Compound, Symmetry, Case, Functional, Remark, Result
RuMo₂, I4/mmm, -, HSE06, -, N(E) within ~0.2 eV of EF 0.838 states/eV per atom; Fermi-surface average of vF 5.524 10⁵ m/s
InRu₂LuY₂, I4/mmm, -, r²SCAN, -, "N(E) within ~0.4 eV of EF 0.469 states/eV per atom; maximum phonon frequency at Γ (simulation cell) 209.7 cm^-1; energy of mixing ΔE_mix (reference states: Y₃Ru₂In and Lu₃Ru₂In, both in space group P4/mmm) 9.850 meV/atom"
VTiSn2C4, P3m1, -, r²SCAN, -, volume 14.2 Å^3/atom
SnSrBaS₄, Ama2, -, HSE06, -, Ba–neighbour distance averaged over the 7 closest atoms 3.271 Å
AgSrAsO₄, Cmcm, -, r2SCAN+D3(BJ), -, εs 10.2
Sn₂Pb₂SSe₃, Pmm2, -, PET-OMat-S (machine-learned potential), -, ΔEf -0.49 eV atom⁻¹
Al₂InN₃, P-3m1, [11-20] axis strained uniaxially by +0.8%, r²SCAN, -, lattice parameter a 3.001 Å; cell length c 7.449 Å; volumetric mass density 5.993 g/cm^3; average distance from each atom to its closest neighbor 2.087 Å; d_min(In–first shell) 2.264 Å; longest In–neighbour distance in the first coordination sphere 2.273 Å
MnNaCsTe₂, I-4m2, -, HSE06, -, total magnetic moment per atom 1.00 μ_B/atom
Pt₄InHf₅, C2/m, -, HSE06, -, "N(E) within ~0.4 eV of EF 0.500 states/eV per atom; energy of mixing ΔE_mix (reference states: Hf₃Pt₂ and In₃Pt₂, both in space group P-3m1) -93.29 meV/atom"
Zn₄HgS₂Se₃, R3m, -, SG4, -, ΔEf -0.54 eV atom⁻¹
Al₂InSbAs₂, Cm, -, PBEsol, -, polycrystalline P-wave velocity 4.699 km s⁻¹; aggregate shear-wave velocity VS 2.607 km s⁻¹; Debye temperature ΘD from the average sound velocity 290.2 K
CV2, P-3m1, +2.4% uniaxial strain along [11-20], HSE06, "doubtful: the cells may differ in a second way, such as a distortion that only some of them made, so their differences needn't come from the stated change; without LO-TO splitting", ω_max(Γ) 757 cm^-1
1T-HfSe2, P-3m1, +4.5% shear strain between [1-100] and [0001], optB86b-vdW, -, minimum optical phonon frequency ω_min at the Γ point (imaginary modes negative) 90.64 cm^-1
Ti4NbCo, P4/mmm, -, r²SCAN, without LO-TO splitting, ω_max(Γ) 306 cm^-1
ordered Nb₀.₅Ta₀.₅Al₃, C2/m, -, PBEsol, -, N(E) within ~0.2 eV of EF 0.162 states/eV per atom; G_VRH 110.3 GPa; isotropic Young's modulus in the Voigt–Reuss–Hill (VRH) scheme 260.6 GPa; Poisson's ratio νH in the Hill approximation 0.182; polycrystalline P-wave velocity 6.995 km s⁻¹; aggregate shear-wave velocity VS 4.363 km s⁻¹
NaAg4Cl5, I4/mmm, "+1.5% uniaxial strain along [001], other dimensions held", PBEsol, -, E_strained − E_unstrained 0.995 meV/atom; tension-positive uniaxial stress 1.003 GPa
α-Al₄SiC₄, -, (0001) in-plane biaxial strain of -1.5%, PBEsol, without LO-TO splitting, ω_max(Γ) 885 cm^-1
La2Ag, I4/mmm, -, r2SCAN+D4, -, ΔEf -0.14 eV atom⁻¹
ordered In₀.₅Ga₀.₅S, R3m, [0001] axis strained uniaxially by -0.5%, rVV10, -, calculated minimum direct energy gap 0.557 eV
MgZr₂Sc, I-4m2, -, PBEsol, -, minimum optical phonon frequency ω_min at the Γ point (imaginary modes negative) 92.36 cm^-1; basal-plane ρe-ph at 300 K 62.23 μΩ-cm; phonon contribution to the c-axis resistivity at 300 K 95.73 μΩ-cm; electron-phonon mass enhancement parameter λ 0.601; electron MFP at 300 K 2.091 nm
CdMgSi₂As₄, I-4, -, PBEsol, -, compression modulus 65 GPa
Ni₄ScMg, F-43m, -, PBEsol, -, volume 12.9 Å^3/atom
Al₃V₂, C2/m, [001] axis strained uniaxially by -2%, HSE06, -, minimum optical phonon frequency ω_min at the Γ point (imaginary modes negative) 199.4 cm^-1
Nb₂SrCa₂BaO₉, P-3m1, -, r²SCAN, -, effective mass of electrons 0.83 m0